First-principles data

Formula & Space group & Case & experimental value & Functional & Remark & Result \\
\hline
CaAgFeF$_6$ & P-31c & - & - & DFT-r2SCAN & - & largest spin moment on one atom 4.290 μB \\
Y2Mn11Co6C3 & R-3m & - & - & DFT-PBE & - & largest spin moment on one atom 2.320 μB \\
MnSb$_2$Se$_4$ & C2/m & ↑↓↑↓ spin stacking of (001) planes & - & optB88-vdW & - & largest spin moment on one atom 4.183 μB \\
CrFeO$_3$ & R-3 & +2.4% strain along the [0001] axis, no transverse cell relaxation & - & DFT-PBE & - & largest spin moment on one atom 3.767 μB; energy relative to the unstrained cell 4.124 meV/atom; uniaxial stress, positive in tension 5.726 GPa \\
Na$_2$NiTiO$_4$ & P2/m & (100)-plane biaxial strain: +0.75% & - & RPBE+U & - & largest spin moment on one atom 1.796 μB \\
CsNiP$_3$O$_9$ & R3 & - & - & DFT-HSE06 & - & largest spin moment on one atom 1.787 μB \\
FeNiO$_2$ & P3m1 & - & - & DFT-PBE & - & largest spin moment on one atom 3.650 μB \\
rutile VO$_2$ & - & - & - & DFT-PBE & doubtful & largest spin moment on one atom 0.833 μB \\
SrCaMn$_2$O$_6$ & P4/mmm & - & - & DFT-PBEsol & not the ground state & largest spin moment on one atom 2.330 μB \\
HgMnTe2 & P-4m2 & +1.5% biaxial strain in the (001) plane, other dimensions held & - & DFT-PBE & - & largest spin moment on one atom 4.133 μB; energy relative to the unstrained cell 3.248 meV/atom; mean in-plane stress, positive in tension 1.078 GPa \\
Gd$_5$Cu$_2$In$_3$ & Cmcm & - & - & PBE+U & - & largest spin moment on one atom 7.090 μB \\
SrCoSn2O6 & C2/c & - & - & PBE+U & - & largest spin moment on one atom 2.710 μB \\
K$_2$FeSn$_2$O$_6$ & C222$_1$ & - & - & DFT-r2SCAN & - & largest spin moment on one atom 3.700 μB \\
NaAg$_3$Fe$_4$F$_{12}$ & Pm & - & - & DFT-r2SCAN & - & largest spin moment on one atom 3.690 μB \\
Fe$_2$AsO$_5$ & I4$_1$/amd & lattice fixed to that of Fe$_2$PO$_5$ & - & DFT-PBEsol & - & largest spin moment on one atom 3.610 μB \\
NaLiTiCoO$_4$ & Cm & [001]–[010] shear strain: +4.5% & - & PW91 & - & largest spin moment on one atom 2.515 μB \\
CrNbO$_4$ & Cmmm & - & - & DFT-r2SCAN & - & largest spin moment on one atom 2.839 μB \\
NiO & R-3m & - & ordered moment 2 μB (rhombohedral, for Ni, neutron diffraction) & WC & - & largest spin moment on one atom 1.325 μB \\
La$_3$FeAl$_2$O$_9$ & P4/mmm & - & - & DFT (LDA) & doubtful & largest spin moment on one atom 2.879 μB \\
H4FeO2Cl2 & C2/m & - & - & DFT-r2SCAN & - & largest spin moment on one atom 3.637 μB \\
K$_2$Mn$_2$Ta$_4$O$_{13}$ & C2/m & - & - & DFT-r2SCAN & - & largest spin moment on one atom 4.520 μB \\
CaMnF$_4$ & I4/mcm & - & - & DFT-r2SCAN & - & largest spin moment on one atom 4.640 μB \\
CoNb$_2$O$_6$ & P4$_2$/mnm & - & - & DFT-PBE & - & largest spin moment on one atom 2.671 μB \\
Li$_4$CrNi$_3$O$_8$ & R-3m & - & - & DFT-r2SCAN & - & largest spin moment on one atom 2.280 μB \\
Ba2Sr2Mn2O7 & P21/c & - & - & PBE+U & - & largest spin moment on one atom 3.810 μB \\
Sr$_2$FeAl$_3$O$_8$ & P2$_1$ & - & - & PBE+U & - & largest spin moment on one atom 4.220 μB \\
Cu2CoSnSe4 & Fmm2 & at 3 GPa & - & HSEsol & - & largest spin moment on one atom 2.341 μB \\
TiNiAl$_2$ & Fm-3m & P = 4.5 GPa & - & DFT-PBE & doubtful & largest spin moment on one atom 0.000 μB \\
Mn$_2$ZrTiO$_6$ & R3 & (0001)-plane biaxial strain: -1.5% & - & revPBE & - & largest spin moment on one atom 4.178 μB \\
FeCo$_3$Cu$_3$O$_8$ & R-3m & - & - & PBE+U & - & largest spin moment on one atom 4.300 μB \\
CeAgCuGe$_2$ & I-4m2 & - & - & DFT-PBEsol & - & largest spin moment on one atom 0.718 μB \\
KCoO$_2$ & Cmme & (110)-plane biaxial strain: +1% & - & DFT-PBEsol & - & largest spin moment on one atom 2.535 μB; energy relative to the unstrained cell 1.069 meV/atom; mean in-plane stress, positive in tension 1.439 GPa \\